Q: What does RPBE ΔSCF on r2SCAN+rVV10 geometries give for a Ti atom (in Cl3Ti; bonded to 3 Cl, and to 4 Al of the surface) of the adsorbed product of the step TiCl4 → TiCl3* + Cl* on clean Al(111) (adsorbed at a surface density of 0.91 × 10¹⁴ per cm²) (remark: not checked against measurements; the product may have lower forms; less sure for a transition metal in a compound)?
A: The Ti 2p3/2 BE shift from Ti with 4 bonded Cl neighbors in TiCl₄ vapor (WF of the adsorbate-free surface added) is -6.41 eV.